crystal; symmetry; method; result
monoclinic Sr3GaBi; C2/m; r²SCAN+rVV10; "D(EF) 0.25 per eV per atom; band-structure Sommerfeld coefficient γ_band 2.90 mJ/(mol K²)"
GdH2; Fm-3m; DFT-PBEsol; "plasma energy of the carriers of each spin 2.4 eV; density of states at the Fermi level per spin 0.15 per eV per atom; λe-ph (spin-up and spin-down carriers, each) 0.23; transport electron-phonon coupling constant for each spin channel 0.27"
tetragonal CoIrPt; I4mm; DFT-r2SCAN; "Vzz at the Co nucleus -2.86 ×10²¹ V/m²; Co NQCC (absolute value) 29.0 MHz; highest nuclear quadrupole resonance frequency of cobalt 6.22 MHz; Vzz at the Ir nucleus 4.57 ×10²¹ V/m²; asymmetry parameter η of the Ir EFG tensor 0.00"
triclinic EuRhF6; P-1; r²SCAN shifted to the HSE06 gap; ideal solar conversion efficiency of a 0.5 micron thick PV cell without phonon-assisted absorption 13.4 %